First-principles data

compound, space group, case, method, remark, result
Be4SeTe3, P-4m2, -, PBEsol, without LO-TO splitting, highest Γ-point phonon frequency 556 cm^-1
TaIrAl, Imma, -, r2SCAN+rVV10, -, V/N 15.2 Å3/atom
TiW3, P4/mmm, -, HSE06, -, enthalpy of formation 0.01 eV per atom
Pb3Ge5, Pmm2, -, PBEsol, -, lowest zone-centre optic mode frequency (negative when imaginary) 19.26 cm^-1
CdHgZn2Te4, I-4, -, PET-OMat-S (machine-learned potential), -, compression modulus 38 GPa
Li2IrSb, F-43m, -, HSEsol, -, lowest zone-centre optic mode frequency (negative when imaginary) 150.9 cm^-1
KMg4As3, P4/mmm, -, AM05, -, lowest zone-centre optic mode frequency (negative when imaginary) 44.87 cm^-1
CdAlSbSe, R3m, -, PET-OMAD-S (machine-learned potential), -, elastic stiffness constant C44 17.75 GPa; Hill-averaged Poisson ratio 0.320; longitudinal sound speed in the polycrystalline material 3.944 km s⁻¹; transverse sound velocity v_t of the polycrystalline aggregate 2.030 km s⁻¹; θ_D from elastic constants 221.6 K
Be2SbN3, Cmc21, at 10 GPa, r2SCAN, -, cell length a 8.928 Å; lattice constant b 5.108 Å; lattice parameter c 4.834 Å; density 5.478 g/cc; mean nearest-neighbour distance 1.765 Å; mean distance d_avg of the 4 nearest atoms from the Sb site 1.978 Å
Hf3TiC2Si2, P3m1, -, r2SCAN, -, e-ph resistivity at 300 K (I ∥ ab) 27.37 micro-ohm cm; 300 K lattice-scattering resistivity along c 33.19 micro-ohm cm; total EPC strength λ 0.583; electron MFP at 300 K 5.311 nm
Mg3SSe2, Immm, -, BEEF-vdW, -, V/N 20.0 Å3/atom
GaAsO3, R3m, -, HSE06, -, V/N 12.6 Å3/atom
Li2Al2Se3Te, C2, -, r2SCAN, -, "lowest zone-centre optic mode frequency (negative when imaginary) 72.18 cm^-1; direction-averaged optical dielectric constant 4.865; n_avg (long-wavelength limit, mean over directions) 2.206"
SrZnAgSn2, I-4m2, -, PET-OMat-S (machine-learned potential), without LO-TO splitting, highest Γ-point phonon frequency 166 cm^-1
Y4Si3GeO14, Pm, -, PBEsol, -, m_e* 0.57 m_e
Fe2Ni4MgHgN2, I4/mmm, -, LDA, -, average DOS within approximately ±0.4 eV of the Fermi level 0.917 states/eV per atom; spin polarisation in the vicinity of the Fermi level -23.10 %; largest single-site spin moment (m_max) 1.802 Bohr magnetons